Calculated properties

| Crystal | Symmetry | System | Method | Remark | Result |
|---|---|---|---|---|---|
| Hf-doped rocksalt Al$_{0.75}$Sc$_{0.25}$N with Hf on 18.8% of cation sites and charge-compensating cation vacancies on 6.25% | - | stress-free, one quasi-random Al24Sc12Hf9N48 cell | HSE06 on r2SCAN+rVV10 geometries | this method missed its lab check | calculated energy gap (counting any defect levels) 1.8 eV |
| ZrO$_2$ + 3.12 at.% Ba (cation basis), orthorhombic Pbca, antipolar, with 1.56% of O sites empty to balance the dopant charge | - | stress-free, one quasi-random Zr31BaO63 cell | HSE06 on r2SCAN+rVV10 geometries | not checked against measurements | calculated energy gap (counting any defect levels) 5.3 eV |
| polar orthorhombic (Pca21) Hf0.5Zr0.5O2 with Ga on 12.5% of the cation sites and Nb on 12.5% of the cation sites | - | stress-free, one quasi-random Hf12Zr12Ga4Nb4O64 cell | GGA-PBEsol | not checked against measurements | calculated energy gap (counting any defect levels) 3.0 eV |
| 5-layer stack of WS2 in AbA BcB CaC AbA BaB stacking | - | sites lettered from the bottom, anions in capitals | optB86b-vdW | not checked against measurements | calculated energy gap 1.1 eV |
| polar orthorhombic (Pca21) Hf0.5Zr0.5O2 with Ce on 9.38% of the cation sites | - | stress-free, one quasi-random Zr15Hf14Ce3O64 cell, lowest unconstrained path found for polarization reversal in 32 formula units | HSE06 on r2SCAN+rVV10 geometries | the saddle is unconfirmed | calculated energy gap (at the transition state) 4.0 eV |
| monoclinic (P21/c) Hf0.5Zr0.5O2 with Cr on 18.8% of the cation sites and compensating vacancies on 4.69% of the O sites | - | stress-free, one quasi-random Hf13Zr13Cr6O61 cell | r²SCAN | not checked against measurements | calculated energy gap (counting any defect levels) 1.8 eV |
| layered hexagonal (held flat) AlN with Zn on 8.33% of the cation sites and Hf on 8.33% of the cation sites | - | stress-free, one quasi-random Al40Zn4Hf4N48 cell | HSE06 on r2SCAN+rVV10 geometries | this method missed its lab check | calculated energy gap (counting any defect levels) 3.6 eV |
| antipolar orthorhombic (Pbca) HfO2 with Te on 12.5% of the cation sites | - | stress-free, one quasi-random Hf28Te4O64 cell | HSE06 on r2SCAN+rVV10 geometries | not checked against measurements | calculated energy gap (counting any defect levels) 4.3 eV |
| polar orthorhombic (Pca21) ZrO$_2$ with Mg on 3.12% of the cation sites and compensating vacancies on 1.56% of the O sites | - | (111) film at +1% biaxial strain, one quasi-random Zr31MgO63 cell, uniform polarization reversal with the polar and spacer layers swapping roles | HSE06 on r2SCAN+rVV10 geometries | - | calculated energy gap (at the transition state) 5.4 eV |
| P21/c Hf$_{0.5}$Zr$_{0.5}$O$_2$ | - | clamped to the polar phase's (101) plane at -3% biaxial strain, in its own lowest orientation, one quasi-random Hf16Zr16O64 cell | HSE06 on r2SCAN+rVV10 geometries | not checked against measurements; the monoclinic phase is strongly distorted | calculated energy gap 5.9 eV |
| yttrium-doped Al$_{0.75}$Sc$_{0.25}$N, hexagonal BN-like polymorph with planarity enforced, 8.33% cation-site doping | - | stress-free, one quasi-random Al32Sc12Y4N48 cell | HSE06 on r2SCAN+rVV10 geometries | this method missed its lab check | calculated energy gap (counting any defect levels) 2.8 eV |
| wurtzite AlN doped with 8.33% Yb on the cation sites | - | stress-free, one quasi-random Al44Yb4N48 cell, uniform polarization reversal through the layered hexagonal structure | HSE06 on r2SCAN+rVV10 geometries | 4f levels left out | calculated energy gap (at the transition state) 4.2 eV |
| polar orthorhombic (Pca21) ZrO$_2$ with Sr on 3.12% of the cation sites and compensating vacancies on 1.56% of the O sites | - | (001) film at -3% biaxial strain, one quasi-random Zr31SrO63 cell | HSE06 on r2SCAN+rVV10 geometries | not checked against measurements | calculated energy gap (counting any defect levels) 5.2 eV |
| PtI$_3$ | C2/c | - | rev-vdW-DF2 | on a k-mesh that can miss the band edges | calculated energy gap 0.3 eV |
| rs-AlN with 66.7 cation% Sc | - | stress-free, one quasi-random Sc32Al16N48 cell | HSE06 on r2SCAN+rVV10 geometries | this method missed its lab check | calculated energy gap (counting any defect levels) 1.5 eV |
| P21/c Hf$_{0.5}$Zr$_{0.5}$O$_2$ co-doped with 6.25% Al and 3.12% Ge on the cation sublattice, charge-compensated by vacancies on 1.56% of O sites | - | stress-free, one quasi-random Zr15Hf14Al2GeO63 cell | HSE06 on r2SCAN+rVV10 geometries | not checked against measurements | calculated energy gap (counting any defect levels) 5.1 eV |
| HfO$_2$ in the polar orthorhombic phase (space group Pca2_1, No. 29) with uncompensated V_O on 1.56% of O sites | - | clamped to the polar phase's (111) plane at +2% biaxial strain, in its own lowest orientation, Hf32O63 cell | HSE06 on r2SCAN+rVV10 geometries | not checked against measurements | calculated energy gap (counting any defect levels) 2.6 eV |
| α-PbO$_2$ form of TiO$_2$ co-doped on the Ti sublattice with 1 Pb and 2 Ta per 8 formula units | - | lowest arrangement found, stress-free, space group P1 | HSE06 on r2SCAN+rVV10 geometries | not checked against measurements; the α-PbO2-type cell is partly reconstructed; the α-PbO2-type cell's phonons weren't tested | calculated energy gap 2.8 eV |
| antipolar orthorhombic (Pbca) HfO2 with Ba on 9.38% of the cation sites and compensating vacancies on 4.69% of the O sites | - | stress-free, one quasi-random Hf29Ba3O61 cell | LDA | not checked against measurements | calculated energy gap (counting any defect levels) 3.7 eV |
| polar orthorhombic (Pca21) HfO$_2$ with Y on 6.25% of the cation sites and Ta on 6.25% of the cation sites | - | (001) film at +2% biaxial strain, one quasi-random Hf28Y2Ta2O64 cell | GGA-PBEsol | not checked against measurements | calculated energy gap (counting any defect levels) 3.7 eV |
| wurtzite Ga$_{0.75}$Sc$_{0.25}$N doped with 2.08% In on the cation sites | - | stress-free, one quasi-random Ga35Sc12InN48 cell, uniform polarization reversal through the layered hexagonal structure | HSE06 on r2SCAN+rVV10 geometries | - | calculated energy gap (at the transition state) 2.8 eV |
| P42/nmc tetragonal Hf$_{0.5}$Zr$_{0.5}$O$_2$ containing 6.25% aluminum and 6.25% tantalum on the metal sites | - | clamped to the polar phase's (001) plane at +2% biaxial strain, in its own lowest orientation, one quasi-random Hf14Zr14Al2Ta2O64 cell | LDA | not checked against measurements; the tetragonal cell is distorted, and is tetragonal only on average | calculated energy gap (counting any defect levels) 3.9 eV |
| silicon-doped tetragonal-phase HfO$_2$ (P42/nmc), doping level 6.25% of cation sites | - | clamped to the polar phase's (111) plane at -2% biaxial strain, in its own lowest orientation, one quasi-random Hf30Si2O64 cell | HSE06 on r2SCAN+rVV10 geometries | not checked against measurements; the tetragonal cell is distorted, and is tetragonal only on average | calculated energy gap (counting any defect levels) 6.2 eV |
| rutile-phase TiO$_2$ containing 2 Sc in place of Ti and 1 vacant O site per 8 formula units | - | lowest arrangement found, (101) film clamped to the lattice of MoO2, space group P1 | GGA-PBEsol | not checked against measurements | calculated energy gap 2.4 eV |
| tetragonal (P42/nmc) ZrO2 with Al on 12.5% of the cation sites, Si on 6.25% of the cation sites and compensating vacancies on 3.12% of the O sites | - | stress-free, one quasi-random Zr26Al4Si2O62 cell | r²SCAN | not checked against measurements | calculated energy gap (counting any defect levels) 4.3 eV |
| (Ga, Nb) co-doped monoclinic ZrO$_2$ (P21/c) with 3.12% Ga and 3.12% Nb on the cation sites | - | stress-free, one quasi-random Zr30GaNbO64 cell | HSE06 on r2SCAN+rVV10 geometries | not checked against measurements | calculated energy gap (counting any defect levels) 4.6 eV |
| Hf$_{0.5}$Zr$_{0.5}$O$_2$:Ce (Pca2₁, Ce on 6.25% of cation sites) | - | (111) film at -1% biaxial strain, one quasi-random Hf15Zr15Ce2O64 cell, uniform polarization reversal through the tetragonal structure | HSE06 on r2SCAN+rVV10 geometries | - | calculated energy gap (at the transition state) 4.2 eV |
| Ca/Ta co-doped rocksalt GaN with 25% Ca and 12.5% Ta on the cation sites | - | stress-free, one quasi-random Ga30Ca12Ta6N48 cell | HSE06 on r2SCAN+rVV10 geometries | this method missed its lab check | calculated energy gap (counting any defect levels) 2.5 eV |
| rock salt GaN with Ca on 8.33% of the cation sites and Ta on 4.17% of the cation sites | - | stress-free, one quasi-random Ga42Ca4Ta2N48 cell | HSE06 on r2SCAN+rVV10 geometries | this method missed its lab check | calculated energy gap (counting any defect levels) 2.2 eV |
| cerium-doped tetragonal-phase HfO$_2$ (P42/nmc), doping level 9.38% of cation sites | - | stress-free, one quasi-random Hf29Ce3O64 cell | HSE06 on r2SCAN+rVV10 geometries | not checked against measurements | calculated energy gap (counting any defect levels) 4.1 eV |
| (Mg, Ti)-codoped w-AlN with Mg on 8.33% and Ti on 8.33% of cation sites | - | (0001) film at 0% biaxial strain, one quasi-random Al40Mg4Ti4N48 cell, uniform polarization reversal through the layered hexagonal structure | HSE06 on r2SCAN+rVV10 geometries | - | calculated energy gap (at the transition state) 2.2 eV |
| polar orthorhombic (Pca21) Hf0.5Zr0.5O2 with Cd on 3.12% of the cation sites and compensating vacancies on 1.56% of the O sites | - | stress-free, one quasi-random Zr16Hf15CdO63 cell, uniform polarization reversal with oxygen crossing the cation planes, through Pbcm | HSE06 on r2SCAN+rVV10 geometries | - | calculated energy gap (at the transition state) 4.3 eV |